First-principles data

Crystal  Case  Theory  Remark  Result
3-atom Pt cluster on CH₃-terminated Si(111), with one CH₃ per top-layer Si atom  lowest form found, unreacted with the surface  r²SCAN+rVV10  this method missed its lab check; may include a change of the surface itself; rests on an intact structure that is metastable against reacting with the surface  excess energy per atom relative to the bulk metal 2.79 eV; per-atom atomization energy of the supported cluster, to free atoms and the bare surface 3.32 eV
In-Ga-Zn oxide (amorphous, 2:1:2 metal atomic ratio)  In atom (with a share of the trapped electrons; neighbours O at 2.10, 2.24, 2.32, 2.39 and 2.43 Å; nearest metal In at 2.83 Å; 2.41 Å from the defect) at interstitial H (charge -1; as a hydroxyl; nearest metals Ga at 2.3 Å, In at 2.4 Å, In at 2.6 Å, Zn at 2.7 Å and In at 2.9 Å)  LAK ΔSCF on r²SCAN geometries  not checked against measurements; a learned potential made the glass; metals trap two of the electrons, and in HSE06 such forms are almost never as stable as charge +1; without the cell's charged background, about 0.2 eV higher per unit of positive charge  indium 3d core-level binding energy minus its mean value in the film without defects -0.08 eV